Simulation summary

r²SCAN+rVV10 with HSE06 band edges predicts that P-3m1 La2O2S(0001) on P4/nmm LaOF(101) has a valence band offset ΔE_v (positive if lower in the substrate) of 0.829 eV and a conduction band offset ΔE_c (positive if lower in the substrate) of -1.48 eV. r²SCAN+rVV10 gives BaF2(111) (Fm-3m)/Si(110) (Fd-3m), lattice match 2 a separation work of 0.852 J m⁻², a smallest cross-interface atomic separation of 1.72 Å and an interface dipole of -2.42 eV. r²SCAN+rVV10 predicts that MoTe2(001) (P21/m)/SnSe(100) (Pnma) (remark: this method failed a lab check: work of separation) has a separation work of 0.378 J m⁻². r²SCAN+rVV10 predicts that P63/mmc Ti2AlN(0001) on R-3m Ba2NF(0001) (remark: this method failed a lab check: work of separation) has a separation work of 1.65 J m⁻².